Computed values

* La2Pd4Ge3Si in P-4m2, No. 115, V_La^0 center, 30-atom cell, from the pure elements: r2SCAN ΔEf 4.63 eV
* Ta4VN5 in P-6m2, No. 187, neutral vanadium on the Ta site (site 2 of 2), 40-atom cell, from the pure elements: r²SCAN+D3(BJ) ΔEf 0.16 eV
* WMoS2SeTe in P3m1, No. 156, V_Mo^0 center (next to 6 Te), 36-atom cell, from the pure elements: vdW-DF2 (remark: doubtful: it includes the strain energy of another functional's geometry) ΔEf 0.55 eV
* Ba3Sr in Cmcm, No. 63, V_Sr^0 center, 32-atom cell, Sr-rich: HSE06 (remark: doubtful: it includes the strain energy of another functional's geometry) ΔEf 0.96 eV
* InGa7P2As6 in Cmm2, No. 35, V_As^0 center (site 2 of 3), 32-atom cell, from the pure elements: LDA (remark: doubtful: it includes the strain energy of another functional's geometry) ΔEf 2.82 eV
* BaCaRh2Ge2 in P4mm, neutral Rh-on-Ge antisite (site 1 of 2), 24-atom cell, from the pure elements: MACE-MPA-0 (machine-learned potential) ΔEf 1.91 eV
* Ga3AlN2P2 in Amm2, No. 38, Al_Ga^0 center (site 2 of 2), 32-atom cell, from the pure elements: PBEsol ΔEf -0.97 eV
* Hf5MoSi4 in P4/m, No. 83, Mo_i^0 center, 30-atom cell, from the pure elements: PET-MAD-S 1.6 (machine-learned potential) ΔEf 4.66 eV
* Nb2WCo9 in R3m, No. 160, V_Co^0 center (site 3 of 3), 36-atom cell, from the pure elements: r²SCAN+rVV10 (remark: doubtful: it includes the strain energy of another functional's geometry) ΔEf 1.95 eV
* ZnNbF6 in P312, No. 149, O_i^0 center, 24-atom cell, from the pure elements: r2SCAN ΔEf -4.26 eV
* Cd7HgS7Se in Cm, No. 8, Cd_i^0 center, 32-atom cell, from the pure elements: OFR2 (remark: doubtful: it includes the strain energy of another functional's geometry) ΔEf 0.71 eV
* Pd14CuBi in Amm2, neutral Pd vacancy (site 5 of 7), 32-atom cell, from the pure elements: r²SCAN+SOC (remark: doubtful: it includes the strain energy of another functional's geometry) ΔEf 1.33 eV
* LiAlSi2O6 in C222, No. 21, V_O^0 center (3-fold site), 40-atom cell, from the pure elements: GAM (remark: doubtful: it includes the strain energy of another functional's geometry) ΔEf 5.64 eV
* Ga6P4AsSb in Pm, neutral P-on-Ga antisite (site 1 of 6), 24-atom cell, from the pure elements: PBEsol (remark: doubtful) ΔEf 2.25 eV
* Co4SnSb12 in Im-3, neutral Sb vacancy, 34-atom cell, from the pure elements: r2SCAN (remark: doubtful) ΔEf -1.27 eV
* Au6Si in P4/mmm, No. 123, V_Si^0 center, 28-atom cell, Si-rich: MACE-MPA-0 (machine-learned potential) ΔEf 0.65 eV
* Sr2Ir2CuSi3 in Amm2, No. 38, O_i^0 center, 32-atom cell, from the pure elements: PBEsol ΔEf -3.39 eV
* CuTiZrS4 in Imma, No. 74, V_Cu^0 center, 28-atom cell, from the pure elements: PBEsol ΔEf 0.37 eV
* SrPtAu11 in P-1, No. 2, V_Au^0 center (site 2 of 7), 26-atom cell, from the pure elements: HSE06 (remark: doubtful: it includes the strain energy of another functional's geometry) ΔEf 0.96 eV
* PtCu6Zn in P4/mmm, No. 123, V_Pt^0 center, 32-atom cell, from the pure elements: vdW-DF-C09 (remark: doubtful: it includes the strain energy of another functional's geometry) ΔEf 2.46 eV
* Mg14YSn in P-6m2, No. 187, V_Mg^0 center (next to 10 Mg and 2 Y), 32-atom cell, from the pure elements: r2SCAN ΔEf 1.26 eV
* Ti3Ga in Pm-3n, No. 223, H_i^0 center, 32-atom cell, Ga-rich: r2SCAN ΔEf -0.51 eV
* V2Ru3Ir3 in Pm, No. 6, Ru_V^0 center (site 1 of 2), 32-atom cell, from the pure elements: SevenNet-l3i5 (machine-learned potential) ΔEf 0.91 eV
* quadruple perovskite SrFe4Cu3O12 in Im-3, No. 204, V_Fe^0 center, 40-atom cell, from the pure elements: r2SCAN ΔEf 5.49 eV